Ir(CH2CCH2)(CO)3(ads) → Ir(CO)3(ads) + CH2CCH2(ads) on Ir(111) was studied in optB88-vdW//rev-vdW-DF2 (remark: this method puts whole depositions too far uphill), where its reaction energy (each species adsorbed separately) equals -0.24 eV.
Within RPA@PBEsol//r²SCAN+rVV10, HF on a-Al2O3 with 7.2 F per nm² (molecular adsorbate, areal density 0.90 nm⁻²) (remark: not checked against measurements; one small patch, and a learned potential made the glass; the surface is metastable, as it has a lower form; at best metastable, as a reacted form is lower in r2SCAN+rVV10; a bond of the surface opens) is found to have an adsorption energy (negative if bound) of -0.80 eV.
cyclo-CH2CH2CH2CH2CH2 adsorbed on Ru(10-11) was studied in rev-vdW-DF2, where its zero-point energy change on adsorption equals -0.06 eV, its net Bader charge on the adsorbate equals 0.01 e, its work function change on adsorption (one adsorbate per 0.93 nm²) equals -0.75 eV and its highest harmonic wavenumber of the adsorbate equals 2999 cm-1.
Within r²SCAN+rVV10, cation-codoped polar orthorhombic HfO2 containing Lu (6.25% of cation sites) and Nb (6.25% of cation sites) (stress-free, Hf28Lu2Nb2O64 SQS supercell, one configuration) is found to have a mean Bader charge of Lu of 2.22 e, a mean Bader charge of Hf of 2.73 e, a mean Bader charge of Nb of 2.88 e and a mean Bader charge of O of -1.35 e.
Within RPBE, OH on clean Cu(111) (molecular adsorbate, areal density 1.14 nm⁻²) is found to have a shortest bond from adsorbate O to surface Cu of 2.06 Å.
Within PBE0-D3(BJ)//ωB97X-D3(BJ), the gas-phase dissociative electron attachment e⁻ + GaMe2(OSiH3) → GaMe(OSiH3)⁻ + CH3 (remark: not checked against measurements) is found to have a thermochemical threshold energy at 0 K of 1.47 eV.
the gas-phase dissociation Se(NMe2)(OH)⁻ → Se(NMe2) + OH⁻ was studied in ωB97M-V//ωB97X-D3(BJ) (remark: not checked against measurements), where its dissociation energy at 0 K equals 1.08 eV.
Within DFT (LDA), wurtzite Al0.83Sc0.17N alloyed with Y at 4.17% of the cation sites (cell and ions relaxed to zero stress, one Al38Sc8Y2N48 SQS cell, single ferroelectric domain) (remark: the same calculation in r2SCAN+rVV10 missed its lab check) is found to have a piezoelectric constant d33 of 14.0 pm/V, a piezoelectric constant d31 of -5.5 pm/V, a piezoelectric constant d15 of -3.6 pm/V and a piezoelectric constant d33,f of a clamped film (along c) of 8.40 pm/V.
Ni_2/TiN(111)-Ti (clean surface, Ti-terminated) (lowest total energy among the structures sampled, no cluster-surface reaction) was studied in DFT-PBEsol (remark: the same calculation in r2SCAN+rVV10 missed its lab check; the program warned about an electronic state; the slab's magnetism may be an artefact), where its binding energy per atom against isolated adatoms (positive if bound) equals 0.11 eV, its energy to detach one atom as an isolated adatom equals 0.22 eV, its energy per atom relative to the bulk metal equals 0.15 eV and its binding energy per atom against free atoms (positive if bound) equals 5.31 eV.
gaseous SeO2Br⁺ (rearranged, cation of: bromodioxoselenium) was studied in ωB97M-V//ωB97X-D3(BJ), where its ground-state spin multiplicity equals 1.
Within optB88-vdW//rev-vdW-DF2, the elementary step CH3CH2CH3* + * → CH3CH2CH2* + H* on Al3Ta(110) with Al termination (remark: the same calculation in rev-vdW-DF2 missed its lab check) is found to have an activation barrier from the adsorbed reactant of 1.66 eV and an energy of the transition state relative to the gas-phase reactant of 1.31 eV.
Within r²SCAN on r²SCAN+rVV10 geometries, a C atom (bonded to 3 H and N; one of 9 alike) of intact adsorbed Ta(NMe2)5 on pristine Mo(110) (adsorbed at a surface density of 0.89 × 10¹⁴ per cm²) (remark: partly dissociated, with a bond stretched by over 18%; at best metastable, as a reacted form is lower) is found to have a Bader charge of C (ground state) of 0.31 e, a Bader charge of C (with the core hole, counting its charge) of -0.82 e, an adsorbate's gain of Bader electrons with the core hole (which overstates the charge transfer) of 0.63 and a range of the initial-state C 1s shifts over the like atoms (highest less lowest) of 0.66 eV.
Within PBE0-D3(BJ)//ωB97X-D3(BJ), the gas-phase dissociative ionization e⁻ + RuCp(CO)2 → RuCp(CO) + CO⁺ + 2 e⁻ (remark: not checked against measurements) is found to have a thermochemical threshold energy at 0 K of 16.42 eV.
A Zn atom (with a share of the trapped electrons; neighbours O at 1.90 and 1.94 Å; nearest metal In at 2.61 Å; 2.83 Å from the defect) at an O vacancy holding one H (charge -1; as H on metal; the missing O was bonded to 1 Ga and 2 Zn; nearest metals Ga at 1.6 Å, Zn at 2.4 Å, Zn at 2.8 Å, Zn at 3.3 Å and Ga at 3.3 Å) in amorphous InGaZnO4 of low density (5.53 g/cm³) was studied in LAK ΔSCF on r²SCAN geometries (remark: not checked against measurements; a learned potential made the glass; metals trap two of the electrons, and in HSE06 such forms are almost never as stable as charge +1; without the cell's charged background, about 0.2 eV higher per unit of positive charge), where its core-level Zn 2p binding-energy shift (relative to its element's mean in the defect-free film) equals 0.39 eV.
Within r²SCAN+rVV10, OH on Se's site in free-standing monolayer PdSe2 (pentagonal) (remark: such values missed their lab check) is found to have a transition level above valence band (+1/0) of -0.11 eV, a transition level below conduction band (+1/0) of 1.72 eV, a transition level relative to the vacuum level (+1/0) of -5.73 eV, a transition level above valence band (0/-1) of 1.00 eV, a transition level below conduction band (0/-1) of 0.61 eV and a transition level relative to the vacuum level (0/-1) of -4.61 eV.
Within B3LYP-D4/C-PCM with no outer waters, aqueous-phase C4H7NO4 (singlet, protonated at amine N and carboxyl O; ligand, in any protonation state: iminodiacetate) is found to have a highest harmonic wavenumber of 3687 cm-1.
Within DFT-r2SCAN, an O atom (bonded to 3 Ga; 2.91 Å from the defect) at an O vacancy holding one H (charge +1; as H on metal; the missing O was bonded to 3 Ga; nearest metals Ga at 1.7 Å, Ga at 2.0 Å, Ga at 2.0 Å, Ga at 2.9 Å and Ga at 3.1 Å) in Ga2O3 (amorphous) (remark: such values missed their lab check; a learned potential made the glass) is found to have a quadrupole coupling C_Q of ¹⁷O of 5.50 MHz and a field-gradient asymmetry η of 0.65.
Within LAK on r²SCAN geometries, a Zn atom (bonded to 4 O; 3.54 Å from the defect) at interstitial H (charge +1; as a hydroxyl; nearest metals Zn at 2.6 Å, In at 2.7 Å, Zn at 2.8 Å, In at 2.9 Å and In at 3.2 Å) in indium zinc oxide (amorphous, 5 In per 1 Zn) (remark: such values missed their lab check; a learned potential made the glass; the sign means little, as η is near 1) is found to have a quadrupole coupling C_Q of ⁶⁷Zn of 10.3 MHz.
the gas-phase dissociation AlHPh → AlH + Ph was studied in PBE0-D3(BJ)//ωB97X-D3(BJ) (remark: not checked against measurements), where its bond dissociation energy at 0 K equals 2.48 eV.
the gas-phase dissociation AuMe(PH3)⁺ → Au(PH3)⁺ + CH3 was studied in ωB97M-V//ωB97X-D3(BJ) (remark: not checked against measurements), where its dissociation energy at 0 K equals 1.33 eV.
Within r²SCAN+rVV10, the etch step (*Si)2(*SiCl)Si• + CH3F(g) → (*Si)2(*SiCl)SiF + CH3(g) (the dangling bond taking F from CH3F) on Cl/Si(100)-(2×1) with Cl-Si-Si-Cl dimers (A_cell = 1.18 nm²) (remark: its k-points omit Γ, so the gap may be too wide) is found to have a calculated gap of the thin slab with its surface states (before the step) of 1.12 eV, a calculated gap of the thin slab with its surface states (at the transition state) of 0.06 eV and a calculated gap of the thin slab with its surface states (after the step, with any gaseous product gone) of 1.50 eV.
gaseous Co(O2CH)2 (name: bis(formato)cobalt) was studied in PBE0-D3(BJ)//ωB97X-D3(BJ), where its electronic energy of the doublet relative to the quartet equals 0.60 eV.
Within TASK, an O vacancy near the interface of amorphous HfO2 on amorphous InGaZn4O7 (2.9 Å into the amorphous InGaZn4O7 from interface 2, at a site bonded to 1 Ga + 3 Zn) (remark: one site in one model; one charge is only metastable; the glass itself may hold the carrier; a lower structure may be missing; the same calculation in HSE06 missed its lab check) is found to have a transition level above valence band of amorphous InGaZn4O7 (+2/+1) of 2.49 eV and a transition level above valence band of amorphous InGaZn4O7 (+2/0) of 2.30 eV.
An S atom (in SH; bonded to H, and to Si of the surface; donating an H bond to N) of reacted H2S (split into SH (on Si) and H (on N)) on pristine β-Si3N4(0001) (adsorbed at a surface density of 0.67 × 10¹⁴ per cm²) was studied in PBEsol ΔSCF on r²SCAN+rVV10 geometries (remark: its lab check passed, but had no case like this; the surface is metastable, as it has a lower form; other products may be lower), where its core-level S 2p3/2 binding energy (from the vacuum level of the adsorbate-free surface, calibrated to one measured line) equals 167.41 eV.
Within HSE06 (relaxed in HSE06) + transition-state theory with r²SCAN prefactors, an O vacancy in amorphous In-Ga-Zn oxide (In:Ga:Zn = 4:2:3) (168-atom sample no. 4) (remark: a learned potential made the glass; not checked against measurements) is found to have a log10 of the defect's diffusivity in cm²/s (charge +2, at 100 °C) of -18.7, a log10 of the defect's diffusivity in cm²/s (charge +2, at 200 °C) of -15.2, a log10 of the defect's diffusivity in cm²/s (charge +2, at 300 °C) of -12.9 and a log10 of the defect's diffusivity in cm²/s (charge +2, at 400 °C) of -11.3.
gas-phase SiH2Cl2 activation by Co(CH2CHCH2)(CO)2 through oxidative addition to yield Co(CH2CHCH2)(SiH2Cl)Cl(CO)2 was studied in PW6B95-D3(BJ)//ωB97X-D3(BJ) (remark: the same calculation in ωB97M-V missed its lab check on transition metals' reaction enthalpies; a species has a lower, rearranged form), where its reaction enthalpy at 298 K equals 18.2 kJ/mol.
B at the coincidence interface of Cu(111) with Ru(0001) (most stable interstitial site, one solute atom per 0.72 nm², matched at 13:12 surface cells, rotated by 16.1°, Ru strained by -2.7% and -2.7%) was studied in DFT-r2SCAN (remark: not checked against measurements; an idealized interface, with no sites tried inside the Ru), where its segregation energy from an interstitial site in bulk Cu (negative if bound) equals -1.69 eV.
Within DFT-r2SCAN, an excess Al atom in BPSG with B:P:Si = 3:2:14 (q = +2, average of the lowest-energy sites of the cells) (remark: the glass is a bond-switching model; an electronic state is unsure; charge or spin leaves the guest in some cells) is found to have a Bader charge of Al of 2.60 e and a net spin moment of 1 μB.
Within DFT-r2SCAN, (111) cleavage through a layer of interstitial O in cubic Al in #225 (Γ_O = 3.63 nm⁻² (1 per 4 primitive 2D cells), cell charge q = 0, cut between atomic planes spaced by 2.30 Å, post-cleavage state with O on the geometry-optimized surface) is found to have a Bader charge of O of -1.77 e, a shortest O-Al distance of 1.84 Å and a height of O above the outermost host atom of 0.76 Å.
An O atom (bonded to 1 In, 1 Ga and 1 Zn; 2.85 Å from the defect) at an O vacancy (charge +2; the missing O was bonded to 1 In, 1 Ga and 2 Zn; nearest metals Zn at 2.1 Å, Zn at 2.1 Å, In at 2.4 Å, Ga at 2.6 Å and In at 3.0 Å) in amorphous In-Ga-Zn oxide (In:Ga:Zn = 2:1:3) was studied in LAK on r²SCAN geometries (remark: such values missed their lab check; a learned potential made the glass), where its quadrupole coupling C_Q of ¹⁷O equals 5.95 MHz.
A Si dangling bond (backed by three Si, a centre of the Pb family) near the interface of Si(111)/SiO2 interface (located in Si, interface 2 at a distance of 0.9 Å) was studied in DFT-r2SCAN (remark: one site in one model; the same calculation in HSE06 failed its lab check), where its transition level above valence band of Si (0/-1) equals 0.69 eV.
the dissociation of gas-phase CHF2CF2CH2F on electron capture into neutral H and a loose fragment complex of overall formula CHF2CF2CHF⁻ (parent molecule: 1,1,2,2,3-pentafluoropropane) was studied in B2GP-PLYP-D3(BJ)//ωB97X-D3(BJ) (remark: not checked against measurements), where its thermochemical threshold energy at 0 K equals 1.63 eV.